When Be5Te3Se2 in C2 (temperature: 300) is calculated with r²SCAN+rVV10, the lattice thermal conductivity along [001] at room temperature obtained by solving the BTE with r2SCAN force constants is 37.29 W/m·K. When Sn2InNi3 in P6/mmm is calculated with r2SCAN, the formation energy is -0.2 eV per atom. We ran r2SCAN on potassium bromate (KBrO3) in R3m and found that its formation energy is -0.7 eV per atom. Experimentally, KBrO3 (R3m) has a formation enthalpy of -86 kcal/mol, or -0.746 eV/atom (single crystal, 298 K). We ran r2SCAN on the (001) facet of Sc5SbS4 in Immm and found that its surface energy σ is 0.6 J m⁻². We ran linear response in r²SCAN on FeB-type CuY in Pnma and found that its total EPC strength is 0.40. When Ti5RaO11 in P21/c is calculated with r²SCANh, the theoretical band gap is 4.1 eV. We ran HSE06 on Cu3TaTe2S2 in Cmm2 and found that its theoretical band gap is 2.0 eV. When Ti4BN2 in Cmcm is calculated with r2SCAN, the electron–phonon coupling constant times mean square phonon energy in r2SCAN is 605 meV², the α²F-weighted log-average phonon energy from r2SCAN is 35.3 meV and the depairing critical current density in the clean limit is 0.00 MA/cm².